First-principles data

crystal; space group; system; theory; result
CoIn2; Fm-3m; on the lattice of PdIn2; DFT-PBEsol; magnetization M 0.00 μB/atom
Ti5Sc3P8; R-3m, rhombohedral; -; SOGGA; electronic density of states near the Fermi level (within about 0.4 eV) 0.487 states/eV per atom
Ru7V6; R-3m, rhombohedral; ε_[0001] = +1.5%, uniaxial; DFT-r2SCAN; average volume per atom 13.5 Å3/atom
GaBiV2O8; P-1; on the lattice of InGaV2O8; M05-2X; computed band gap E_g 5.23 eV